Calculated properties

Task: estimate the DFT (r2SCAN) result for a substitutional Sn impurity at the Nb site (Sn_Nb) (site 1 of 4) in Nb6WIr [Amm2, #38] (1/24 substitution).
Answer: DOS within ~0.4 eV of EF 0.634 states/eV per atom

Task: estimate the DFT-PBEsol result for Cd substituting for B (next to 4 N) in B5N4As [Imm2] (1 in 25).
Answer: DOS within ~0.4 eV of EF 0.035 states/eV per atom

Q: What does optB88-vdW give for a substitutional Lu impurity at the Ca site (Lu_Ca) in SrCaGe [F-43m, #216] (1/8 substitution) (remark: doubtful: the moment doesn't fit the electron count, so bands are partly filled on this k-mesh)?
A: The net μ_spin per cell is 0.689 Bohr magnetons and the max. atomic spin moment ms is 0.108 Bohr magnetons.

Task: estimate the HISS result for the (10-10) surface of CaZnO2 [P3121] (15.7 Å film).
Answer: calculated minimum direct band gap 4.484 eV

Q: What does OFR2 give for BaCa4Zn [P4/mmm, #123] (remark: doubtful: it includes the strain energy of another functional's geometry)?
A: The E_f is -0.03 eV/atom.

Task: estimate the r2SCAN+D3(BJ)-ATM+SOC result for a neutral Y vacancy (V_Y) in YRu2Zn2C [P4/mmm, #123] (24-atom supercell).
Answer: DOS within ~0.4 eV of EF 0.478 states/eV per atom

Q: What does hybrid DFT (HSE06) give for ordered CaLaAg4Si3.5Ge0.5 [Cm, #8] (pair in the middle configuration)?
A: The DOS within ~0.4 eV of EF is 0.228 states/eV per atom.

Q: What does hybrid DFT (HSE06) give for a substitutional Si impurity at the Ga site (Si_Ga) (5-fold site) in ordered LaRh2Ga1.5Al0.5 [C222, #21] (1/9 substitution)?
A: The DOS within ~0.4 eV of EF is 0.410 states/eV per atom.

Task: estimate the HSE06+D3(BJ) result for ordered Hf0.5Ti0.5Te2 [P2/m, #10].
Answer: DOS within ~0.2 eV of EF 0.208 states/eV per atom

Task: estimate the r2SCAN+SOC result for the (1 0 0) face of YRh2B2C [I4/mmm, #139] (t_film = 9.4 Å).
Answer: vacuum work function 4.22 eV

Q: What does MGGAC give for the (001) surface of CsTl2NbTe4 [I-42m] (18.0 Å film)?
A: The calculated E_gap is 2.06 eV.

Task: estimate the DFT (r2SCAN) result for the (11-20) surface of Pd3Ge4 [R-3m] (3.9 Å film).
Answer: vacuum work function 4.85 eV

Task: estimate the EAM (force field) result for PdPt2Ni5 [Cmmm, #65].
Answer: bulk modulus 200 GPa

Task: estimate the hybrid DFT (HSE06) result for the (1 0 0) face of SrAuZnSi2 [I-4m2, #119] (t_film = 4.3 Å) (remark: doubtful: it includes the strain energy of another functional's geometry).
Answer: surface energy 0.93 J m⁻²

Q: What does hybrid DFT (HSE06) give for a neutral Sb antisite on the P site (Sb_P) in ordered InP0.25As0.5Sb0.25 [P-42m, #111] (32-atom cell, chemical potentials of the pure elements) (remark: doubtful: it includes the strain energy of another functional's geometry)?
A: The formation energy E_f is 0.14 eV.

Task: estimate the DFT (r2SCAN) result for a neutral Hf vacancy (V_Hf) (site 6 of 6) in Hf6TiC5N2 [Cm, #8] (42-atom supercell).
Answer: average displacement of first-nearest-neighbor atoms away from the defect site 0.136 angstrom and maximum atomic displacement in the host lattice 0.148 angstrom

Q: What does DFT-PBEsol give for ordered Mg0.5Cd1.5Cu3Si [P3m1, #156]?
A: The energy of mixing ΔE_mix (reference states: Mg2Cu3Si and Cd2Cu3Si, both in space group P63/mmc) is -8.666 meV per atom.

Task: estimate the DFT-PBEsol result for TiNbMoZn [P4mm, #99].
Answer: Debye temperature ΘD from the average sound velocity 352.5 K

Task: estimate the SOGGA result for the (0 0 1) face of Pd4Ag5 [I4/mmm, #139] (t_film = 7.9 Å) (remark: doubtful).
Answer: DOS within ~0.2 eV of EF 0.649 states/eV per atom

Q: What does rMGGAC give for the (1 1 0) face of Mg2HfO4 [C2/m, #12] (t_film = 12.6 Å)?
A: The calculated E_gap is 3.97 eV.

Task: estimate the hybrid DFT (HSE06) result for the (100) surface of Ni4Au2Sn7 [C2/m] (6.6 Å film).
Answer: DOS within ~0.2 eV of EF 0.507 states/eV per atom

Task: estimate the hybrid DFT (HSE06) result for a neutral P interstitial in In2Al3P4Sb [Cm] (30-atom cell, from the pure elements) (remark: doubtful: it includes the strain energy of another functional's geometry).
Answer: formation energy E_f 2.68 eV

Task: estimate the DFT-PBEsol result for a neutral Sb vacancy in Zr5Sb3P [P63/mcm] (36-atom cell).
Answer: DOS within ~0.4 eV of EF 0.573 states/eV per atom

Task: estimate the r2SCAN+D3(BJ) result for a substitutional Bi impurity at the Se site (Bi_Se) (site 4 of 7) in ordered TaMoS0.5Se3.5 [Pm, #6] (1/14 substitution).
Answer: DOS within ~0.4 eV of EF 0.474 states/eV per atom

Q: What does hybrid DFT (HSE06) give for a neutral C vacancy (site 1 of 2) in Nb3AlC2N2 [P3m1] (32-atom cell, from the pure elements) (remark: doubtful: it includes the strain energy of another functional's geometry)?
A: The formation energy E_f is 0.51 eV.

Q: What does DFT (r2SCAN) give for a substitutional Zn impurity at the Pt site (Zn_Pt) (next to 4 Au and 8 Pt) in CrPt6Au [P4/mmm, #123] (1/24 substitution)?
A: The cell parameter a is 3.922 angstrom, the unit-cell edge length c is 7.920 angstrom, the average of the 12 shortest interatomic distances from the doping site is 2.804 angstrom and the ΔV_atom/V_atom is -0.286 %.

Task: estimate the HISS result for a neutral Al antisite on the Ag site (Al_Ag) (next to 6 Ag, 1 Al and 7 Mg) in Mg5Ag6Al [C2/m, #12] (24-atom supercell).
Answer: DOS within ~0.4 eV of EF 0.227 states/eV per atom

Task: estimate the GW (G0W0@PBEsol) result for B2PAs [Cm] (under +1.2% of biaxial strain in the (10-10) plane ({211} on the underlying cubic axes)).
Answer: calculated largest spacing between adjacent energy levels near the Fermi level 1.433 eV and calculated electronic gap between occupied and empty levels 1.433 eV

Task: estimate the optB86b-vdW result for Zr3Nb2Ge3 [P63/mcm, #193].
Answer: DOS within ~0.4 eV of EF 0.605 states/eV per atom

Task: estimate the HSEsol result for a neutral Sn vacancy (V_Sn) (4-fold site) in Ba2ScPd4Sn3 [P-4m2, #115] (30-atom supercell).
Answer: DOS within ~0.4 eV of EF 0.506 states/eV per atom

Q: What does optB88-vdW give for the (010) surface of TaRuSi [Pnma] (3.8 Å film)?
A: The vacuum work function is 4.66 eV.

Q: What does DFT (r2SCAN) give for ordered In0.5Al0.5As0.5Sb0.5 [P3m1, #156]?
A: The Voigt–Reuss–Hill shear modulus is 29.81 GPa, the Hill Young's modulus EH is 76.06 GPa, the elastic tensor component C11 is 100.1 GPa, the elastic tensor component C12 is 39.25 GPa, the elastic tensor component C13 is 27.60 GPa and the elastic tensor component C33 is 120.1 GPa.